{"compound": "TaRbI6", "space_group": "R-3m", "method": "HSE06", "effective mass of electrons [m₀]": 1.61}
{"compound": "epsilon-bismuth sesquioxide", "system": "-2.4% biaxial strain in the (001) plane", "method": "r2SCAN", "effective mass of electrons [m₀]": 0.52}
{"compound": "AlCaCl5", "space_group": "C2/c", "method": "r2SCAN", "remark": "doubtful", "effective mass of electrons [m₀]": 0.84}
{"compound": "NbSr3N3", "space_group": "Cmcm", "method": "HSE06", "effective mass of electrons [m₀]": 0.74}
{"compound": "β-oxygen (O)", "system": "-1% biaxial strain in the (0001) plane", "method": "HSE06+D3", "effective mass of electrons [m₀]": 2.58}
{"compound": "C2F3N", "space_group": "P21/c", "system": "at 1.5 GPa", "method": "r2SCAN+D3(BJ)", "remark": "doubtful", "effective mass of electrons [m₀]": 2.78}
{"compound": "C4H10N4O2", "space_group": "P-1", "system": "at 2 GPa", "method": "rVV10", "remark": "doubtful: the cell may not be fully relaxed", "effective mass of electrons [m₀]": 1.72}
{"compound": "K4Au2PBi", "space_group": "Amm2", "system": "+1% uniaxial strain along [100]", "method": "LAK", "effective mass of electrons [m₀]": 0.43}